Computed values

At the optB88-vdW on rev-vdW-DF2 geometries level, an ordered monolayer of the thiol C7H8S (R-SH → RS* + ½ H2, R = benzyl) on bare Pt(111) (5 molecules per nm², 2 per cell) (remark: not checked against measurements; noisy by about 0.05 eV) shows a surface work function prior to functionalisation of 5.98 eV. At the BEEF-vdW on rev-vdW-DF2 geometries level, an ordered monolayer of the carboxylic acid C7HF5O2 (R-COOH → RCOO* + ½ H2, R = pentafluorophenyl) on unmodified tantalum (110) (3.26 molecules/nm², 2 per cell) (remark: not checked against measurements) shows a surface work function prior to functionalisation of 5.00 eV. According to rev-vdW-DF2, an ordered monolayer of the phosphonic acid C12H27O3P (R-PO(OH)2 → RPO3H* + ½ H2, R = dodecyl) on bare tetragonal W2N(001), of the β-Mo2N type (3.64 molecules per nm², 2 per cell) (remark: not checked against measurements) has a surface work function prior to functionalisation of 4.23 eV. According to BEEF-vdW on rev-vdW-DF2 geometries, an ordered monolayer of the carboxylic acid C11H5F17O2 (R-COOH → RCOO* + ½ H2, R = 1H,1H,2H,2H-perfluorodecyl) on bare Ir(111) (2.24 molecules per nm², 1 per cell) (remark: not checked against measurements) has a surface work function prior to functionalisation of 5.72 eV. According to r²SCAN+rVV10 on rev-vdW-DF2 geometries, an ordered monolayer of the alcohol C8H18O (R-OH → RO* + H*, R = octyl, H* on a surface anion) on bare RuO2(110) (3.4 molecules per nm², 2 per cell) (remark: not checked against measurements; r2SCAN+rVV10's magnetism here may be an artefact) has a surface work function prior to functionalisation of 5.61 eV. According to BEEF-vdW on rev-vdW-DF2 geometries, an ordered monolayer of the phosphonic acid C11H23O3P (R-PO(OH)2 → RPO3H* + ½ H2, R = undec-10-enyl) on unmodified aluminum (111) (4.84 molecules/nm², 1 per cell) (remark: not checked against measurements) has a surface work function prior to functionalisation of 4.32 eV. At the optB88-vdW on rev-vdW-DF2 geometries level, an ordered monolayer of the thiol C12H10S (R-SH → RS* + ½ H2, R = biphenyl-4-yl) on bare RuAl(110) (3.19 molecules per nm², 2 per cell) (remark: not checked against measurements; r2SCAN+rVV10's magnetism here may be an artefact; noisy by about 0.05 eV) shows a surface work function prior to functionalisation of 4.92 eV. According to optB88-vdW on rev-vdW-DF2 geometries, an ordered monolayer of the thiol C11H22S (R-SH → RS* + ½ H2, R = undec-10-enyl) on unmodified rhodium (111) (4.6 molecules/nm², 2 per cell) (remark: not checked against measurements; noisy by about 0.05 eV) has a surface work function prior to functionalisation of 5.47 eV. According to r²SCAN+rVV10 on rev-vdW-DF2 geometries, an ordered monolayer of the amine C18H39N (R-NH2 → RNH2*, R = octadecyl) on bare Ti(0001) (5.39 molecules per nm², 2 per cell) (remark: not checked against measurements; r2SCAN+rVV10's magnetism here may be an artefact) has a surface work function prior to functionalisation of 4.62 eV. According to rev-vdW-DF2, an ordered monolayer of the carboxylic acid C13H26O2 (R-COOH → RCOO* + ½ H2, R = dodecyl) on bare WC(0001), ending in W (4.55 molecules/nm², 1 per cell) (remark: not checked against measurements) has a surface work function prior to functionalisation of 5.15 eV. At the optB88-vdW on rev-vdW-DF2 geometries level, an ordered monolayer of the sulfonic acid C12H26O3S (R-SO3H → RSO3* + ½ H2, R = dodecyl) on unmodified gold (111) (3.43 molecules/nm², 1 per cell) (remark: not checked against measurements; noisy by about 0.05 eV; without the herringbone reconstruction) shows a surface work function prior to functionalisation of 5.48 eV. At the r²SCAN+rVV10 on rev-vdW-DF2 geometries level, an ordered monolayer of the thiol C4H10S (R-SH → RS* + ½ H2, R = butyl) on bare (0001) surface of θ-TaN ending in an Ta layer (5.38 molecules/nm², 2 per cell) (remark: not checked against measurements) shows a surface work function prior to functionalisation of 5.24 eV. At the optB88-vdW on rev-vdW-DF2 geometries level, an ordered monolayer of the phosphonic acid C2H7O3P (R-PO(OH)2 → RPO3H* + ½ H2, R = ethyl) on bare NiAl(110) (4.33 molecules per nm², 1 per cell) (remark: not checked against measurements; noisy by about 0.05 eV) shows a surface work function prior to functionalisation of 4.91 eV. According to optB88-vdW on rev-vdW-DF2 geometries, an ordered monolayer of the amine C6H7N (R-NH2 → RNH2*, R = phenyl) on unmodified rhenium (0001) (3.81 molecules/nm², 2 per cell) (remark: not checked against measurements; noisy by about 0.05 eV) has a surface work function prior to functionalisation of 5.25 eV. At the rev-vdW-DF2 level, an ordered monolayer of the carboxylic acid C5H10O2 (R-COOH → RCOO* + ½ H2, R = butyl) on bare Cu(110) (5.58 molecules per nm², 1 per cell) (remark: not checked against measurements) shows a surface work function prior to functionalisation of 4.74 eV. At the r²SCAN+rVV10 on rev-vdW-DF2 geometries level, an ordered monolayer of the carboxylic acid C7H6O2 (R-COOH → RCOO* + ½ H2, R = phenyl) on bare Pd(111) (5.09 molecules per nm², 2 per cell) (remark: not checked against measurements; r2SCAN+rVV10's magnetism here may be an artefact) shows a surface work function prior to functionalisation of 5.35 eV.